Simulation summary

mBEEF gives Pd<sub>2</sub>SrP<sub>4</sub> (100) (I4/mmm) (slab thickness = 10.3 Å) a DOS within ~0.2 eV of E<sub>F</sub> of 0.132 states/eV per atom.

TASK gives NbMg<sub>2</sub>Sb<sub>3</sub> (Cmcm) a reflectance at 589 nm of 48.69 %, a k at 589 nm of 2.719, a refractive index at 193 nm of 1.491 and a k at 193 nm of 2.228.

PET-OMat-S (machine-learned potential) gives Ag<sub>2</sub>GeSTe<sub>2</sub> (100) (Cmc2<sub>1</sub>) (slab thickness = 6.5 Å) a surface energy γ of 0.1 J/m².

r2SCAN meta-GGA gives a neutral hafnium-site vacancy in GaMn<sub>4</sub>Hf (F-43m) (24-atom simulation cell) a mean outward displacement of first-shell atoms from the defect site of -0.037 Å and a largest displacement of a host atom of 0.054 Å.

r²SCAN+rVV10 predicts that Ni<sub>2</sub>Se<sub>3</sub> (10-11) (R-3c) (slab thickness = 5.0 Å) has a surface energy γ of 0.7 J/m².

TASK gives CaCrF5 (C2/m) a computed widest gap in the density of states around E<sub>F</sub> of 2.615 eV and a computed energy separation between the highest filled and lowest empty states of 2.615 eV.

r²SCAN+D4 predicts that Bi<sub>2</sub>AgS<sub>3</sub>F (010) (P2<sub>1</sub>/m) (slab thickness = 9.8 Å) has an E<sub>vac</sub> − E<sub>VBM</sub> of 5.0 eV.

HSE06 hybrid DFT gives Mg4SiGe3P2As6 (P1) a mean nearest-neighbour (NN) distance of germanium for a coordination number of 4 of 2.406 Å.

HSE06 hybrid DFT gives a neutral ruthenium-site vacancy in RuPdSrGe<sub>2</sub> (I-4m2) (25-atom simulation cell) a DOS within ~0.4 eV of E<sub>F</sub> of 0.285 states/eV per atom.

DFT (PBEsol) gives Zn<sub>4</sub>Pt<sub>2</sub>Ba (P4<sub>2</sub>/mnm) a bulk modulus K of 97 GPa.

HSE06 hybrid DFT predicts that Sn<sub>4</sub>Au<sub>4</sub>Cu<sub>3</sub>Ag (010) (C2/m) (slab thickness = 13.1 Å) (remark: doubtful: the k-mesh, or the interpolation on it, may be too coarse) has a DOS within ~0.2 eV of E<sub>F</sub> of 0.370 states/eV per atom.

DFT-LDA gives a film, in (001) orientation, of Al (~12 Å thick, outermost Al replaced by Ni) a vacuum work function of 4.8 eV.

HSE06 hybrid DFT gives a (100) film of Co2Ge (about 7 Å thick, with Ni for the outermost Co) a DOS within ~0.2 eV of E<sub>F</sub> of 0.198 states/eV per atom, a spin polarization near the Fermi level of 11.96 % and a maximum site-projected spin moment of 1.914 μ_B.

rev-vdW-DF2 gives In<sub>2</sub>Te<sub>5</sub> (C2/m) an electron effective mass m* of 0.25 m0.

PBE0 gives PdLiKCl<sub>6</sub> (P312) a computed widest gap in the density of states around E<sub>F</sub> of 3.570 eV and a computed energy separation between the highest filled and lowest empty states of 3.570 eV.

r2SCAN meta-GGA gives Cl substituting for Se in Sc2CuSe4 (I41/amd) (1 in 16) a substitution energy E<sub>sub</sub> of -1.6 eV.

r2SCAN meta-GGA gives SrRuNiSi2 (I-4m2) a DOS within ~0.4 eV of E<sub>F</sub> of 0.395 states/eV per atom.

optPBE-vdW predicts that ZnCoRhTa (F-43m) (remark: doubtful: it includes the strain energy of another functional's geometry) has a ΔH<sub>f</sub> of -0.3 eV per atom.

N12-SX predicts that TaLaO<sub>4</sub> (Cmc2<sub>1</sub>) has a computed band-gap energy of 5.2 eV.

r2SCAN meta-GGA gives Nb<sub>2</sub>Si (I4/mcm) an a-axis length of 6.185 Å, a lattice constant c of 5.113 Å, a theoretical density of 7.264 g/cc, a mean NN distance of 2.614 Å and a separation of the closest pair of atoms of 2.557 Å.

r2SCAN meta-GGA gives a neutral tellurium-site vacancy (2-fold site) in Pt<sub>3</sub>Te<sub>8</sub> (R-3) (Te-rich environment, 33 atoms per supercell) a formation energy of 1.0 eV.

DFT-LDA predicts that AlFe<sub>6</sub>Si<sub>5</sub> (001) (Immm) (slab thickness = 5.8 Å) has a vacuum work function of 5.1 eV.

r2SCAN meta-GGA gives a neutral ruthenium antisite on the niobium site in Ir<sub>9</sub>RuNb<sub>2</sub> (P4/mmm) (48-atom supercell, elemental reference states) a formation energy of 2.8 eV.

DFT-LDA predicts that In<sub>3</sub>CuCo (11-20) (P3m1) (slab thickness = 6.6 Å) has a vacuum work function of 4.4 eV.